formula & symmetry & system & functional & result & experiment \\
\hline
tetragonal SrCaHf$_{2}$N$_{4}$ & P4mm, No. 99 & - & PET-OMAD-S (machine-learned potential) & wavenumber of the lowest-lying optical phonon at the Brillouin zone centre (negative if imaginary) -63.13 cm^-1 & - \\
antiperovskite Ni$_{3}$ZnC & - & biaxially strained by +1.6% in the (001) plane & SCAN & theoretical E$_{g}$ 0.00 eV & - \\
trigonal BeTe (beryllium telluride) & P$\bar{3}$m1, No. 164 & - & HSE06+D3(BJ) & theoretical E$_{g}$ 2.58 eV & BeTe (zinc blende, F-43m): band gap 2.8 eV (300 K, indirect, optical reflection) \\
monoclinic Ag$_{2}$In$_{2}$Se$_{3}$S & Pm, No. 6 & [010] axis strained uniaxially by +2% & DFT-r2SCAN & theoretical E$_{g}$ 0.00 eV & - \\